r²SCAN gives Zr₃VFe₈ [R3m, No. 160] a shear elastic modulus of 78 GPa and a modulus of elasticity in tension of 198 GPa.

r²SCAN+rVV10 predicts that AgZnGaSe3 [I-42d] has a shear elastic modulus of 21 GPa and a modulus of elasticity in tension of 57 GPa.

r²SCAN+rVV10 gives D0a TaNi₃ a shear elastic modulus of 93 GPa and a modulus of elasticity in tension of 249 GPa.

r²SCAN+U gives double perovskite La₂MgTiO₆ a shear elastic modulus of 91 GPa and a modulus of elasticity in tension of 228 GPa.

r²SCAN+rVV10 gives Mg₄Te₃Se [Pmn2₁, No. 31] a shear elastic modulus of 14 GPa and a modulus of elasticity in tension of 37 GPa.

r²SCAN predicts that V₅Al₂C₃ [R3̄m, No. 166] has a shear elastic modulus of 152 GPa and a modulus of elasticity in tension of 364 GPa.

r²SCAN gives HfZr2N4 [Pnma] a shear elastic modulus of 101 GPa and a modulus of elasticity in tension of 262 GPa.

r²SCAN gives Pd₂Te₃ [R3̄m, No. 166] a shear elastic modulus of 24 GPa and a modulus of elasticity in tension of 62 GPa.

r²SCAN+rVV10 predicts that ZnAu₂SnTe₃S [Cc, No. 9] has a shear elastic modulus of 12 GPa and a modulus of elasticity in tension of 32 GPa.

r²SCAN predicts that L12 TiCo₃ has a shear elastic modulus of 63 GPa and a modulus of elasticity in tension of 172 GPa.

r²SCAN+U predicts that CaY7Cr8Te8O48 [P-1] has a shear elastic modulus of 74 GPa and a modulus of elasticity in tension of 192 GPa.

r²SCAN gives Lu₁₂Ta₃MoO₂₈ [P1, No. 1] a shear elastic modulus of 89 GPa and a modulus of elasticity in tension of 224 GPa.